amorphous InGaZnO4 with a low mass density of 4.75 g cm⁻³, O atom (bonded to 1 In and 2 Ga; 2.72 Å from the defect) at an O vacancy (charge 0; the missing O was bonded to 2 In and 1 Ga; nearest metals Ga at 1.6 Å, In at 1.8 Å, In at 2.4 Å, Ga at 3.4 Å and In at 3.6 Å)
functional: r²SCAN
remark: such values missed their lab check; a learned potential made the glass
¹⁷O C_Q: 5.85 MHz
quadrupole asymmetry parameter η: 0.53

amorphous Ga2O3, O atom (bonded to 3 Ga; 2.81 Å from the defect) at interstitial H (charge -1; as H on metal; nearest metals Ga at 1.6 Å, Ga at 2.4 Å, Ga at 2.6 Å, Ga at 2.9 Å and Ga at 2.9 Å)
functional: LAK on r2SCAN geometries
remark: such values missed their lab check; a learned potential made the glass; the structure isn't a minimum in HSE06; usually not the lowest form at this charge
¹⁷O C_Q: 5.57 MHz

amorphous In-Ga-Zn oxide (In:Ga:Zn = 1:1:4), O atom (bonded to 4 Zn at 1.93 to 2.03 Å), defect-free, quenched sample 2
functional: r²SCAN
remark: such values missed their lab check; a learned potential made the glass
¹⁷O C_Q: 2.38 MHz
quadrupole asymmetry parameter η: 0.25

amorphous InGaZnO_x (In/Ga/Zn molar ratio 1/3/6), O atom (bonded to 2 Ga and 2 Zn; 2.60 Å from the defect) at an O vacancy holding two H (charge +2; as one H on metal and a hydroxyl; the missing O was bonded to 1 Ga and 3 Zn; nearest metals Ga at 1.7 Å, Zn at 2.0 Å, Zn at 2.1 Å, Zn at 2.4 Å and Ga at 3.3 Å)
functional: r²SCAN
remark: such values missed their lab check; a learned potential made the glass; includes a lasting rearrangement of the glass; the sign means little, as η is near 1
¹⁷O C_Q: -2.90 MHz
quadrupole asymmetry parameter η: 0.95

amorphous In-Ga-Zn oxide (In:Ga:Zn = 1:1:2), O atom (bonded to 4 Zn at 1.95 to 2.14 Å), defect-free, quenched sample 2
functional: LAK on r2SCAN geometries
remark: such values missed their lab check; a learned potential made the glass
¹⁷O C_Q: 3.14 MHz

amorphous Ga-Zn-O with Ga:Zn = 1:1, O atom (bonded to 2 Ga and 2 Zn; to 2 Ga and 1 Zn without the defect; 2.50 Å from the defect) at an O vacancy holding one H (charge -1; as H on metal; the missing O was bonded to 1 Ga and 3 Zn; nearest metals Ga at 1.5 Å, Zn at 1.7 Å, Zn at 1.8 Å, Zn at 2.0 Å and Ga at 3.3 Å)
functional: LAK on r2SCAN geometries
remark: such values missed their lab check; a learned potential made the glass; metals trap two of the electrons, and in HSE06 such forms are almost never as stable as charge +1
¹⁷O C_Q: 4.56 MHz

amorphous In-Ga-Zn oxide (In:Ga:Zn = 3:1:2), O atom (bonded to 2 In and 1 Zn; to 2 In and 2 Zn without the defect; 3.08 Å from the defect) at an O vacancy (charge +2; the missing O was bonded to 2 In and 1 Ga; nearest metals In at 2.2 Å, In at 2.5 Å, Ga at 3.0 Å, Ga at 3.1 Å and In at 3.3 Å)
functional: LAK on r2SCAN geometries
remark: such values missed their lab check; a learned potential made the glass; includes a lasting rearrangement of the glass; the sign means little, as η is near 1
¹⁷O C_Q: -4.11 MHz

amorphous InGaZnO_x (In/Ga/Zn molar ratio 2/3/1), O atom (bonded to 1 In, 2 Ga and 1 Zn at 1.82 to 2.29 Å), defect-free quenched configuration #2
functional: LAK on r2SCAN geometries
remark: such values missed their lab check; a learned potential made the glass
¹⁷O C_Q: -3.45 MHz

amorphous In-Ga-Zn oxide (In:Ga:Zn = 1:2:1), O atom (bonded to 1 In and 3 Zn; 2.60 Å from the defect) at an O vacancy holding one H (charge +1; as H on metal; the missing O was bonded to 1 In, 2 Ga and 1 Zn; nearest metals Ga at 1.8 Å, Ga at 2.1 Å, In at 2.2 Å, Zn at 2.4 Å and Zn at 3.6 Å)
functional: HSE06 on r2SCAN geometries
remark: such values missed their lab check; a learned potential made the glass; the sign means little, as η is near 1
¹⁷O C_Q: -0.85 MHz

amorphous In-Ga-Zn oxide (In:Ga:Zn = 4:2:3), O atom (bonded to 4 In; 3.94 Å from the defect) at interstitial H (charge -1; as a hydroxyl; nearest metals In at 2.6 Å, In at 2.7 Å, In at 2.8 Å, In at 2.8 Å and Zn at 3.1 Å)
functional: LAK on r2SCAN geometries
remark: such values missed their lab check; a learned potential made the glass; it may ionize in a larger cell; metals trap two of the electrons, and in HSE06 such forms are almost never as stable as charge +1; includes a lasting rearrangement of the glass
¹⁷O C_Q: 2.45 MHz

amorphous InGaZnO_x (In/Ga/Zn molar ratio 2/1/1), O atom (bonded to 2 In and 2 Ga; 2.81 Å from the defect) at an O vacancy holding one H (charge +1; as H on metal; the missing O was bonded to 2 Ga and 1 Zn; nearest metals Ga at 1.8 Å, Zn at 1.9 Å, Ga at 2.6 Å, Ga at 2.7 Å and Ga at 3.7 Å)
functional: LAK on r2SCAN geometries
remark: such values missed their lab check; a learned potential made the glass
¹⁷O C_Q: -2.58 MHz

amorphous InGaZnO_x (In/Ga/Zn molar ratio 3/1/1), O atom (bonded to 3 In and 1 Zn at 1.98 to 2.46 Å), defect-free quenched configuration #3
functional: HSE06 on r2SCAN geometries
remark: such values missed their lab check; a learned potential made the glass
¹⁷O C_Q: 2.94 MHz

amorphous In-Ga-Zn oxide (In:Ga:Zn = 2:1:2), O atom (bonded to 3 In and 1 Zn; 3.48 Å from the defect) at an O vacancy holding one H (charge +1; as H on metal; the missing O was bonded to 3 In; nearest metals In at 2.1 Å, In at 2.1 Å, In at 2.6 Å, In at 3.3 Å and Zn at 3.5 Å)
functional: LAK on r2SCAN geometries
remark: such values missed their lab check; a learned potential made the glass
¹⁷O C_Q: -2.71 MHz

amorphous In-Zn-O with In:Zn = 1:1, O atom (bonded to 4 Zn; 2.60 Å from the defect) at an O vacancy holding two H (charge 0; as two H on metals; the missing O was bonded to 3 In and 1 Zn; nearest metals Zn at 1.9 Å, In at 2.1 Å, In at 2.2 Å, In at 2.7 Å and Zn at 3.2 Å)
functional: HSE06 on r2SCAN geometries
remark: such values missed their lab check; a learned potential made the glass
¹⁷O C_Q: 2.22 MHz

amorphous In-Ga-O with In:Ga = 1:2, O atom (bonded to 2 In and 1 Ga; 1.99 Å from the defect) at an O vacancy (charge +2; the missing O was bonded to 4 In; nearest metals In at 2.0 Å, In at 2.2 Å, In at 2.5 Å, Ga at 3.2 Å and In at 3.5 Å)
functional: LAK on r2SCAN geometries
remark: such values missed their lab check; a learned potential made the glass; includes a lasting rearrangement of the glass
¹⁷O C_Q: 4.34 MHz